DFT results

DFT-HSE06 gives monoclinic Al2Te3 (dialuminum tritelluride) in Cc, monoclinic (at a pressure of 2 GPa) a theoretical band gap of 2.05 eV. As measured, Al2Te3 (phase not stated) at ambient pressure has a band gap of 2.5 eV. HSE12s+SOC gives hexagonal Hf2S (dihafnium sulfide) in P63/mmc, hexagonal a theoretical band gap of 0.00 eV.